Calculated properties

formula & space group & system & method & remark & average outward displacement of the defect's nearest neighbors [Å] & maximum host-atom displacement [Å] \\
\hline
Hg4Se3Te & Pmn21 & neutral Se-on-Te antisite, 32-atom cell & r2SCAN meta-GGA & - & -0.120 & 0.133 \\
InGaAl3P5 & Cm & neutral P vacancy (site 2 of 5), 30-atom cell & r2SCAN meta-GGA & - & -0.165 & 0.348 \\
K₃MnH₅ & I4/mcm & V(H)× (1-fold site), 36-atom supercell & r2SCAN meta-GGA & not the ground state & 0.194 & 0.410 \\
TaMo₄Si₃ & C2/c & Mo(Ta)×, 32-atom supercell & r2SCAN meta-GGA & - & -0.042 & 0.061 \\
TaPd6Al & P4/mmm & neutral Ta vacancy, 32-atom cell & r2SCAN meta-GGA & - & 0.029 & 0.058 \\
Sn3Ge9Si2 & P1 & neutral Sn-on-Ge antisite (site 5 of 9), 28-atom cell & r2SCAN meta-GGA & - & 0.128 & 0.153 \\
AsSeCl & C2/m & Cl(Se)×, 36-atom supercell & rVV10 & - & 0.133 & 0.365 \\
ordered In₀.₂₅Ga₀.₇₅S & R3m & In(S)× (site 2 of 4), 32-atom supercell & r2SCAN+D3(BJ) & - & -0.037 & 0.244 \\
CaYAu₂Ga₄ & Amm2 & Au(Ca)×, 32-atom supercell & r2SCAN meta-GGA & - & -0.035 & 0.200 \\
K₂AuAsS₄ & P2₁/m & V(As)×, 32-atom supercell & r2SCAN meta-GGA & - & -0.586 & 2.012 \\
HfNb2TiO8 & Pmm2 & neutral Ti-on-Nb antisite (site 1 of 2), 24-atom cell & r2SCAN meta-GGA & - & -0.044 & 0.189 \\
Mg₂Al₃GaO₈ & Cm & V(O)× (site 6 of 6), 56-atom supercell & HSE06 hybrid DFT & - & 0.007 & 0.088 \\
TiIrSi & P31m & V(Ti)×, 27-atom supercell & r2SCAN meta-GGA & - & -0.019 & 0.361 \\
MnPd5Bi & P4/mmm & neutral Pd-on-Mn antisite, 28-atom cell & DFT (PBEsol) & - & 0.013 & 0.018 \\
Mg₅PdZn₂ & Fmmm & V(Pd)×, 32-atom supercell & r2SCAN meta-GGA & - & 0.088 & 0.121 \\
Ti₂Co₄Al₃ & P3̄m1 & V(Al)× (14-fold site), 36-atom supercell & DFT (PBEsol) & - & -0.064 & 0.366 \\
HfZnGa₆ & P4/mmm & Ga(Hf)×, 32-atom supercell & DFT (PBEsol) & - & 0.006 & 0.315 \\
CsLiCd₃O₄ & Cm & V(O)× (site 3 of 4), 27-atom supercell & r2SCAN meta-GGA & - & -0.013 & 0.486 \\
Zr₄InSiC₂ & P6̄m2 & Zr(In)×, 32-atom supercell & r2SCAN meta-GGA & - & 0.004 & 0.056 \\
Mg₂Ga₂S₅ & P3̄m1 & S(Ga)×, 36-atom supercell & r2SCAN+D3(BJ) & - & 0.149 & 0.437 \\
FrAuSe & Cmcm & V(Au)×, 24-atom supercell & r2SCAN meta-GGA & - & 0.136 & 0.331 \\
RhPtPdSn & Pmmm & neutral Sn vacancy, 32-atom cell & r2SCAN meta-GGA & - & -0.041 & 0.095 \\
V₆AuSi & Pm3̄ & neutral vanadium on the Si site, 32-atom supercell & r2SCAN meta-GGA & - & 0.017 & 0.020 \\
MgZr₃Pt₂PdIn₂ & Cm & In(Zr)× (13-fold site), 27-atom supercell & r2SCAN meta-GGA & - & 0.003 & 0.231 \\